First-principles data

Within DFT-r2SCAN, Na$_3$Ca$_2$TaO$_6$ [Fddd] (temperature: 300 K) is found to have a frequency below which phonons contribute 50% of κ$_L$ in 100 nm grains of 78 cm^-1 and a frequency below which phonons contribute 90% of κ$_L$ in 100 nm grains of 236 cm^-1. Within r2SCAN+U, Y2CoTiO6 [P21/c] (at 300 K) is found to have a frequency below which phonons contribute 50% of κ$_L$ in 100 nm grains of 83 cm^-1 and a frequency below which phonons contribute 90% of κ$_L$ in 100 nm grains of 257 cm^-1. HfSnS3 [Pnma] (at 600 K) was studied in r2SCAN+rVV10, where its frequency below which phonons contribute 50% of κ$_L$ in 100 nm grains equals 57 cm^-1 and its frequency below which phonons contribute 90% of κ$_L$ in 100 nm grains equals 122 cm^-1. Within DFT-r2SCAN, α′-aluminium hydride (temperature: 600 K) is found to have a frequency below which phonons contribute 50% of κ$_L$ in 100 nm grains of 156 cm^-1 and a frequency below which phonons contribute 90% of κ$_L$ in 100 nm grains of 287 cm^-1. Within r2SCAN+U+rVV10, TiCl3 [C2/c] (at 600 K) is found to have a frequency below which phonons contribute 50% of κ$_L$ in 100 nm grains of 56 cm^-1 and a frequency below which phonons contribute 90% of κ$_L$ in 100 nm grains of 145 cm^-1. Within DFT-r2SCAN, CsV3O6(SeO3)2 [P63] (at 600 K) is found to have a frequency below which phonons contribute 50% of κ$_L$ in 100 nm grains of 46 cm^-1 and a frequency below which phonons contribute 90% of κ$_L$ in 100 nm grains of 432 cm^-1. Within r2SCAN+U, Sr$_2$Mn(BO$_3$)$_2$ [C2/m] (temperature: 600 K) is found to have a frequency below which phonons contribute 50% of κ$_L$ in 100 nm grains of 76 cm^-1 and a frequency below which phonons contribute 90% of κ$_L$ in 100 nm grains of 299 cm^-1. BaMn$_2$AsP [I4mm] (temperature: 300 K) was studied in DFT-r2SCAN, where its frequency below which phonons contribute 50% of κ$_L$ in 100 nm grains equals 70 cm^-1 and its frequency below which phonons contribute 90% of κ$_L$ in 100 nm grains equals 166 cm^-1. Within DFT-r2SCAN, Mg$_2$InTaO$_6$ [R3] (temperature: 300 K) is found to have a frequency below which phonons contribute 50% of κ$_L$ in 100 nm grains of 85 cm^-1 and a frequency below which phonons contribute 90% of κ$_L$ in 100 nm grains of 163 cm^-1. Within DFT-r2SCAN, YCuZnP$_2$ [P3m1] (temperature: 600 K) is found to have a frequency below which phonons contribute 50% of κ$_L$ in 100 nm grains of 68 cm^-1 and a frequency below which phonons contribute 90% of κ$_L$ in 100 nm grains of 151 cm^-1. Within r2SCAN+rVV10, Ca$_4$Te$_2$SeS [P2/m] (temperature: 300 K) is found to have a frequency below which phonons contribute 50% of κ$_L$ in 100 nm grains of 65 cm^-1 and a frequency below which phonons contribute 90% of κ$_L$ in 100 nm grains of 148 cm^-1. ZrF4 [P21/c] (at 300 K) was studied in DFT-r2SCAN, where its frequency below which phonons contribute 50% of κ$_L$ in 100 nm grains equals 75 cm^-1 and its frequency below which phonons contribute 90% of κ$_L$ in 100 nm grains equals 210 cm^-1. erbium oxyselenide [P$\bar{3}$m1] (temperature: 300 K) was studied in DFT-r2SCAN, where its frequency below which phonons contribute 50% of κ$_L$ in 100 nm grains equals 97 cm^-1 and its frequency below which phonons contribute 90% of κ$_L$ in 100 nm grains equals 156 cm^-1. Within DFT-r2SCAN, AgCuF$_6$ [R$\bar{3}$] (temperature: 300 K) is found to have a frequency below which phonons contribute 50% of κ$_L$ in 100 nm grains of 74 cm^-1 and a frequency below which phonons contribute 90% of κ$_L$ in 100 nm grains of 215 cm^-1. HgSbP [P3m1] (temperature: 300 K) was studied in r2SCAN+rVV10, where its frequency below which phonons contribute 50% of κ$_L$ in 100 nm grains equals 51 cm^-1 and its frequency below which phonons contribute 90% of κ$_L$ in 100 nm grains equals 218 cm^-1. Within DFT-r2SCAN, SrBiO(AsO$_4$) [P$\bar{1}$] (temperature: 600 K) is found to have a frequency below which phonons contribute 50% of κ$_L$ in 100 nm grains of 45 cm^-1 and a frequency below which phonons contribute 90% of κ$_L$ in 100 nm grains of 407 cm^-1. CdInAsS [R3m] (temperature: 300 K) was studied in r2SCAN+rVV10, where its frequency below which phonons contribute 50% of κ$_L$ in 100 nm grains equals 49 cm^-1 and its frequency below which phonons contribute 90% of κ$_L$ in 100 nm grains equals 106 cm^-1. Within r2SCAN+U, Mg$_2$SnVO$_6$ [P1] (temperature: 300 K) is found to have a frequency below which phonons contribute 50% of κ$_L$ in 100 nm grains of 102 cm^-1 and a frequency below which phonons contribute 90% of κ$_L$ in 100 nm grains of 302 cm^-1. ZnCoON [P4/nmm] (temperature: 300 K) was studied in DFT-r2SCAN, where its frequency below which phonons contribute 50% of κ$_L$ in 100 nm grains equals 123 cm^-1 and its frequency below which phonons contribute 90% of κ$_L$ in 100 nm grains equals 311 cm^-1. ZrNBr [R-3m] (at 600 K) was studied in r2SCAN+rVV10, where its frequency below which phonons contribute 50% of κ$_L$ in 100 nm grains equals 90 cm^-1 and its frequency below which phonons contribute 90% of κ$_L$ in 100 nm grains equals 214 cm^-1. Within DFT-r2SCAN, sodium indium double tungstate [P2/c] (temperature: 300 K) is found to have a frequency below which phonons contribute 50% of κ$_L$ in 100 nm grains of 65 cm^-1 and a frequency below which phonons contribute 90% of κ$_L$ in 100 nm grains of 265 cm^-1. Within r2SCAN+rVV10, lanthanum triiodide [Cmcm] (temperature: 600 K) is found to have a frequency below which phonons contribute 50% of κ$_L$ in 100 nm grains of 37 cm^-1 and a frequency below which phonons contribute 90% of κ$_L$ in 100 nm grains of 100 cm^-1. AgAuAl$_2$O$_4$ [P$\bar{6}$m2] (temperature: 300 K) was studied in DFT-r2SCAN, where its frequency below which phonons contribute 50% of κ$_L$ in 100 nm grains equals 162 cm^-1 and its frequency below which phonons contribute 90% of κ$_L$ in 100 nm grains equals 392 cm^-1. Within r2SCAN+rVV10, UP2S7 [Fddd] (at 300 K) is found to have a frequency below which phonons contribute 50% of κ$_L$ in 100 nm grains of 31 cm^-1 and a frequency below which phonons contribute 90% of κ$_L$ in 100 nm grains of 79 cm^-1.